Computed values

- reconstruction of clean monoclinic HfO2(001) in which 2 F were then put in place of O at 0.9 per nm², recoil ejection of HfF from the surface, 23.85 eV recoil along the outward surface normal applied to HfF as a unit, bridging ligands included, 6 Hf-O and 1 F-Hf surface bonds, Hf 1.42 Å beneath the topmost atom, 1.06 nm² supercell, T = 0 K, single MD trajectory, fragment taken as the kicked atoms with any ligands carried along, less any that detached: r2SCAN molecular dynamics out-of-plane kinetic energy of the departing fragment at 315.27 fs 0.90 eV